compound; case; method; remark; quadrupole coupling C_Q of ¹⁷O [MHz]
low-density amorphous InGaZnO4 (4.75 g/cm³); "O atom (bonded to 2 In and 1 Zn; 3.63 Å from the defect) at interstitial H (charge -1; as a hydroxyl; nearest metals In at 2.7 Å, In at 2.8 Å, In at 2.8 Å, Ga at 2.8 Å and Ga at 2.9 Å)"; HSE06 on r2SCAN geometries; "such values missed their lab check; a learned potential made the glass; it may ionize in a larger cell; metals trap two of the electrons, and in HSE06 such forms are almost never as stable as charge +1; includes a lasting rearrangement of the glass"; 5.60